First-principles data

LDA run on SbVS4 (P-6m2), substitutional Ti on the vanadium site (Ti_V), on 1 of 4 sublattice sites (remark: doubtful: it includes the strain energy of another functional's geometry) finished: substitution energy = -1.1 eV
HSE06@PBE run on Ga3AlPAs3(0 1 0) surface (Cm), t_film = 9.9 Å finished: ionization energy = 5.5 eV
PBE run on monoclinic zirconium(IV) oxide(1 0 0) surface (P21/c), t_film = 10.1 Å finished: ionization energy = 7.3 eV
PBEsol run on CdMnBr4, two-dimensional crystal finished: electron affinity = 4.4 eV
PBEsol run on Si7C3Ge4 (R3m) finished: lattice constant a = 3.560 Å, lattice constant c = 63.34 Å
HSE06@PBE run on AlB2N3(0 1 0) surface (Cc), t_film = 4.0 Å finished: calculated band gap = 3.9 eV
PBE run on SnPbSeTe(1 0 0) surface (P4/nmm), t_film = 8.8 Å (remark: doubtful: it includes the strain energy of another functional's geometry) finished: surface energy = 0.2 J/m2
PBE run on Sc2InGaO6 (P-3m1), neutral Cu interstitial, 30-atom cell, from the pure elements (remark: doubtful: it includes the strain energy of another functional's geometry) finished: defect formation energy = 2.5 eV
r²SCAN run on HfZrSi2O8 (I-4m2), neutral H interstitial defect (H_i), 36-atom supercell finished: net spin moment of the cell = 1 μB
PBEsol run on Cs2Te5 (Cmcm), substitutional Ba on the Cs site (Ba_Cs) (site 2 of 2), x_Ba = 12.5% finished: calculated gap between filled and empty levels = 0.000 eV
PBEsol run on KNaI2 (R-3m), neutral K vacancy, 28-atom cell, from the pure elements finished: defect formation energy = 4.1 eV
MACE-MPA-0 (machine-learned potential) run on Hf2Nb3WN6 (P3m1), substitutional vanadium on the W site, on 1 of 4 sublattice sites finished: substitution energy = -1.8 eV
r²SCAN run on Si2CGe (Pmn21) (remark: doubtful: it includes the strain energy of another functional's geometry) finished: energy of formation = 0.2 eV/atom
PBE run on ZrSnS4, (110) film, about 8 Å thick ({100} on the underlying cubic axes), with Te for the outermost S finished: electron affinity = 5.3 eV
WC run on frankdicksonite (barium difluoride), (1 1 1) facet, t_film = 3.6 Å finished: ionization energy = 6.8 eV
LDA run on cubic boron monophosphide(1 1 0) surface, t_film = 6.4 Å finished: mean distance to the nearest neighbour = 1.892 Å, distance between the film's outermost nuclei = 5.026 Å, shortest distance between two atoms = 1.871 Å